Computed values

* KTlBr4 (Pnna): r2SCAN+rVV10 (remark: without LO-TO splitting) top zone-centre optical mode 206 cm^-1
* Ag3Cu2F7 (I4/mmm): r²SCAN shortest Cu–F bond length 1.91 Å, shortest Ag–F bond length 2.27 Å
* hexagonal WSi2 (P6222): r2SCAN + SOC (remark: The undoped crystal's own electrons and holes change the coefficient by 10 μV/K or more up to 10¹⁹ per cm³ at 300 K, up to 10²⁰ at 600 K and up to 10²⁰ at 900 K, and the second set's often at heavier doping and lower temperature too. Those values, of which some even have their sign reversed, hang on the gap, and on giving electrons and holes the same relaxation time. HSE06 gives these bands a gap of 0.41 eV) intrinsic carrier concentration ni at T = 300 K 3e+18 per cm³, intrinsic carrier concentration ni at T = 600 K 2.4e+19 per cm³, intrinsic carrier concentration ni at T = 900 K 7.5e+19 per cm³
* MgTi2O4 (I4_1/a): r2SCAN+U dω_max/dP 4.6 cm-1/GPa, Grüneisen constant of the highest-frequency vibration 1.18, minimum of −∂ln ωi/∂ln V over modes with ωi ≥ 50 cm-1 -0.86, modulus of volume elasticity 162 GPa